Simulation summary

Crystal; Symmetry; Case; Functional; Remark; a_iso(²⁷Al) [MHz]; Axial part b of the aluminum-27 hyperfine interaction (A∥ = A_iso + 2b) [MHz]
AlN; -; H–vacancy defect pair (H_i–V_Al), charge +1, spin 3/2, about Cs symmetry, nucleus: Al with 4 N at 1.87 to 1.88 Å, 1.88 Å from the atom with the most spin, mean of 2 alike, the higher in isotropic coupling's size of 2 such; DD-PBE0 on HSE06 geometries; "a state with opposed spins is lower; the ground state is unsure; the isotropic part lacks core polarization"; -9.45; 0.37
alpha-Al2O3; R-3c; Mg on Al's site next to interstitial H, charge -1, spin 1/2, about C3 symmetry, nucleus: Al with 6 O at 1.88 to 1.97 Å and 1 H at 1.91 Å, 1.91 Å from the atom with the most spin; HSE; "this charge is never the stable one; the isotropic part lacks core polarization"; -29.1; 3.19